Computed values

Q: What does MS-PBEl give for Co-site Ni (NiCo) in intermetallic Mg₄Co (C2/c) (substituted fraction x = 1/6)?
A: The electronic DOS in a window of about ±0.4 eV centered on the Fermi energy is 0.443 states/eV per atom, the DOS spin polarization near E_F is -20.76 %, the total spin moment per cell is 5.653 μB and the max. atomic spin moment m_s is 1.315 μB.

Task: estimate the LAK result for Ir-site Rh (RhIr) (next to 12 Ir) in intermetallic Ir₃Cu (P4/mmm) (16.7% Rh doping).
Answer: electronic DOS in a window of about ±0.4 eV centered on the Fermi energy 0.924 states/eV per atom

Q: What does mBEEF give for the (010) surface of sodium gold iodide (NaAuI₃) (C2/m) (8.1 Å thick film)?
A: The E_vac − E_CBM is 5.46 eV.

Q: What does r2SCAN give for the (010) surface of strontium arsenide (Sr₃As₂) (Immm) (8.9 Å thick film)?
A: The E_surf is 0.45 J/m².